Simulation summary

Task: estimate the DFT-r2SCAN result for AcFeN2 (P3121, No. 152).
Answer: VB1–VB2 splitting in the spin channel of the VBM 0.00 eV

Q: What does r2SCAN+rVV10 give for BaAsSe2F (P-1, No. 2)?
A: The elastic constant C11 is 67.5 GPa, the elastic constant C12 is 10.5 GPa, the elastic constant C13 is 16.4 GPa, the elastic constant C22 is 51.3 GPa, the elastic constant C23 is 17.0 GPa and the elastic constant C33 is 32.8 GPa.

Q: What does r2SCAN+rVV10 give for KAuPuSe3 (Cmcm, No. 63)?
A: The effective mass of holes in the c direction is 0.78 m0 and the hole effective mass along [100] is 3.5 m0.

Q: What does r2SCAN+rVV10 give for C6H10Cl2N4 (P21/c)?
A: The average C Bader charge is 0.43 e, the average H Bader charge is 0.41 e, the average N Bader charge is -1.30 e and the average Cl Bader charge is -0.76 e.